First-principles data

compound  symmetry  expt.  method  ΔEf [eV/atom]
AuSn  R-3m  AuSn (hexagonal, P63/mmc): formation enthalpy = -30.5 kJ/mol (298 K)  PBE+D3  -0.2
Ga3N2P  P3m1  -  PBE  -0.2